First-principles data

1. Cd2Be3MgSe6 in P1: SevenNet-l3i5 (machine-learned potential) heat of formation -0.78 eV per atom
2. Al8Ga4PtPdLa2 in I4/mmm: DFT-PBEsol heat of formation -0.68 eV per atom
3. Al6IrCo5Ta4 in Fmm2: PET-OMat-S (machine-learned potential) heat of formation -0.25 eV per atom
4. CuGa2PSeS in C2221: DFT-r2SCAN heat of formation -0.60 eV per atom
5. Zr6CuGa2 in P-62m: DFT-PBEsol heat of formation -0.34 eV per atom
6. Ni4Ta3 in I4/mmm: r2SCAN+rVV10 (remark: doubtful: it includes the strain energy of another functional's geometry) heat of formation -0.27 eV per atom
7. Cr9W4 in R-3m: r2SCAN+rVV10 heat of formation 0.27 eV per atom
8. Cu2SnBr6 in R-3: rVV10 heat of formation -0.73 eV per atom
9. Hg3Zn3Ni8Ge2 in Amm2: DFT-PBEsol heat of formation -0.06 eV per atom
10. two-layer pseudowollastonite (CaSiO3) in C2/c: DFT-r2SCAN heat of formation -3.26 eV per atom [observed: formation enthalpy -1627.6 kJ/mol (pseudowollastonite, 298.15 K)]
11. Ag2CuTi3S8 in R-3m: PET-MAD-S 1.6 (machine-learned potential) heat of formation -1.04 eV per atom
12. Ba3SrRh2H10 in Pmm2: PET-OMat-S (machine-learned potential) heat of formation -0.54 eV per atom